First-principles data

r²SCAN predicts that interstitial C at the coincidence interface of NiAl(110) with N-terminated wurtzite AlN(000-1) (one solute atom per 0.93 nm², matched at 8:11 surface cells, rotated by 12.4°, AlN strained by 3.7% and -2.7%) (remark: not checked against measurements; an idealized interface, with no sites tried inside the AlN; the conductor would break within itself first; includes a transfer of charge that parted faces wouldn't have) has a free-surface segregation energy from an interstitial site in bulk NiAl (negative if bound) (solute on the AlN fracture surface) of -4.67 eV.